strontium carbonate (SrCO₃) (R3m, no. 160) (uniaxial [11̄00] strain of -1%) was studied in HSE12s, where its lowest Γ-point phonon frequency excluding acoustic modes (imaginary reported as negative) equals 99.78 cm^-1.
Within HSE06 hybrid DFT, Cu₂CdSiSSe₃ (Cm, no. 8) (uniaxial [100] strain of +1.6%) is found to have a longest Cd–neighbour distance in the first coordination sphere of 2.692 angstrom and a mean transverse normal strain of -0.544 %.
Within r2SCAN meta-GGA, MgZn₃Te₄ (P4̄m2, no. 115) is found to have a lowest Γ-point phonon frequency excluding acoustic modes (imaginary reported as negative) of 44.12 cm^-1, a ⟨ε∞⟩ of 6.996 and a n_avg (long-wavelength limit, mean over directions) of 2.645.
Pb2AlNbO6 (Pmm2) was studied in DFT (PBEsol), where its V/N equals 12.2 A^3/atom.